Calculated properties

* LaMg10Zn2 [Fmmm, #69]: DFT (r2SCAN) Drude plasma frequency 4.18 eV, root-mean-square Fermi velocity 6.82 ×10⁵ m/s, product of electrical resistivity ρ and carrier mean free path λ 20.8 ×10⁻¹⁶ Ω m², minimum unscreened plasma frequency 3.39 eV, maximum plasma energy ħω_p 5.30 eV, resistivity × MFP along the best axis 14.0 ×10⁻¹⁶ Ω m²
* Sc6AgIn5 [Cmmm, #65]: DFT (r2SCAN) Drude plasma frequency 3.02 eV, root-mean-square Fermi velocity 3.68 ×10⁵ m/s, product of electrical resistivity ρ and carrier mean free path λ 22.6 ×10⁻¹⁶ Ω m², minimum unscreened plasma frequency 2.57 eV, maximum plasma energy ħω_p 3.32 eV, resistivity × MFP along the best axis 20.3 ×10⁻¹⁶ Ω m²
* Ti2GaAl2 [P4/m, #83]: DFT (r2SCAN) Drude plasma frequency 3.20 eV, root-mean-square Fermi velocity 3.32 ×10⁵ m/s, product of electrical resistivity ρ and carrier mean free path λ 16.9 ×10⁻¹⁶ Ω m², minimum unscreened plasma frequency 2.85 eV, maximum plasma energy ħω_p 3.37 eV, resistivity × MFP along the best axis 16.2 ×10⁻¹⁶ Ω m²
* Ba5Au3 [C2/m]: DFT (r2SCAN) Drude plasma frequency 1.73 eV, root-mean-square Fermi velocity 2.26 ×10⁵ m/s, product of electrical resistivity ρ and carrier mean free path λ 40.5 ×10⁻¹⁶ Ω m², minimum unscreened plasma frequency 1.56 eV, maximum plasma energy ħω_p 2.00 eV, resistivity × MFP along the best axis 32.1 ×10⁻¹⁶ Ω m²
* Cu3NiS4 [I-42m, #121]: DFT (r2SCAN) Drude plasma frequency 3.94 eV, root-mean-square Fermi velocity 3.74 ×10⁵ m/s, product of electrical resistivity ρ and carrier mean free path λ 13.8 ×10⁻¹⁶ Ω m², minimum unscreened plasma frequency 3.93 eV, maximum plasma energy ħω_p 3.95 eV, resistivity × MFP along the best axis 13.2 ×10⁻¹⁶ Ω m²
* La6Si2C [P21/c]: DFT (r2SCAN) Drude plasma frequency 1.13 eV, root-mean-square Fermi velocity 1.62 ×10⁵ m/s, product of electrical resistivity ρ and carrier mean free path λ 68.0 ×10⁻¹⁶ Ω m², minimum unscreened plasma frequency 1.02 eV, maximum plasma energy ħω_p 1.20 eV, resistivity × MFP along the best axis 63.1 ×10⁻¹⁶ Ω m²
* Pd7GaTe2 [I4/mmm, #139]: DFT (r2SCAN) Drude plasma frequency 3.18 eV, root-mean-square Fermi velocity 3.84 ×10⁵ m/s, product of electrical resistivity ρ and carrier mean free path λ 22.8 ×10⁻¹⁶ Ω m², minimum unscreened plasma frequency 2.89 eV, maximum plasma energy ħω_p 3.32 eV, resistivity × MFP along the best axis 19.1 ×10⁻¹⁶ Ω m²
* Zr6CO [P-31c, #163]: DFT (r2SCAN) Drude plasma frequency 2.04 eV, root-mean-square Fermi velocity 2.49 ×10⁵ m/s, product of electrical resistivity ρ and carrier mean free path λ 30.3 ×10⁻¹⁶ Ω m², minimum unscreened plasma frequency 1.94 eV, maximum plasma energy ħω_p 2.24 eV, resistivity × MFP along the best axis 25.8 ×10⁻¹⁶ Ω m²
* Ni2PtBi6 [P-31m, #162]: r2SCAN+rVV10 Drude plasma frequency 3.94 eV, root-mean-square Fermi velocity 5.68 ×10⁵ m/s, product of electrical resistivity ρ and carrier mean free path λ 19.3 ×10⁻¹⁶ Ω m², minimum unscreened plasma frequency 3.63 eV, maximum plasma energy ħω_p 4.52 eV, resistivity × MFP along the best axis 15.4 ×10⁻¹⁶ Ω m²
* Ca2Rh2In [Immm, #71]: DFT (r2SCAN) Drude plasma frequency 4.09 eV, root-mean-square Fermi velocity 6.62 ×10⁵ m/s, product of electrical resistivity ρ and carrier mean free path λ 20.4 ×10⁻¹⁶ Ω m², minimum unscreened plasma frequency 3.31 eV, maximum plasma energy ħω_p 4.48 eV, resistivity × MFP along the best axis 18.0 ×10⁻¹⁶ Ω m²
* RbAlSi [P4/nmm, #129]: DFT (r2SCAN) Drude plasma frequency 2.05 eV, root-mean-square Fermi velocity 5.31 ×10⁵ m/s, product of electrical resistivity ρ and carrier mean free path λ 68.6 ×10⁻¹⁶ Ω m², minimum unscreened plasma frequency 0.14 eV, maximum plasma energy ħω_p 2.51 eV, resistivity × MFP along the best axis 45.8 ×10⁻¹⁶ Ω m²
* Y2Rh12As7 [P-3, #147]: DFT (r2SCAN) Drude plasma frequency 2.20 eV, root-mean-square Fermi velocity 2.12 ×10⁵ m/s, product of electrical resistivity ρ and carrier mean free path λ 25.0 ×10⁻¹⁶ Ω m², minimum unscreened plasma frequency 1.86 eV, maximum plasma energy ħω_p 2.75 eV, resistivity × MFP along the best axis 16.8 ×10⁻¹⁶ Ω m²
* Zn7Ga2 [P-31m, #162]: DFT (r2SCAN) Drude plasma frequency 9.60 eV, root-mean-square Fermi velocity 14.1 ×10⁵ m/s, product of electrical resistivity ρ and carrier mean free path λ 7.91 ×10⁻¹⁶ Ω m², minimum unscreened plasma frequency 8.45 eV, maximum plasma energy ħω_p 10.13 eV, resistivity × MFP along the best axis 7.36 ×10⁻¹⁶ Ω m²
* La4BiTeSe2 [P2/m, #10]: r2SCAN+rVV10 Drude plasma frequency 2.90 eV, root-mean-square Fermi velocity 4.75 ×10⁵ m/s, product of electrical resistivity ρ and carrier mean free path λ 29.0 ×10⁻¹⁶ Ω m², minimum unscreened plasma frequency 2.61 eV, maximum plasma energy ħω_p 3.13 eV, resistivity × MFP along the best axis 25.2 ×10⁻¹⁶ Ω m²
* MnCo3N [Pm-3m, #221]: DFT (r2SCAN) Drude plasma frequency 2.93 eV, root-mean-square Fermi velocity 3.97 ×10⁵ m/s, product of electrical resistivity ρ and carrier mean free path λ 23.6 ×10⁻¹⁶ Ω m², degree of spin polarization of the current 33 %
* LiSr4Ag3 [Pmm2, #25]: DFT (r2SCAN) Drude plasma frequency 3.56 eV, root-mean-square Fermi velocity 5.02 ×10⁵ m/s, product of electrical resistivity ρ and carrier mean free path λ 21.2 ×10⁻¹⁶ Ω m², minimum unscreened plasma frequency 2.87 eV, maximum plasma energy ħω_p 4.15 eV, resistivity × MFP along the best axis 16.2 ×10⁻¹⁶ Ω m²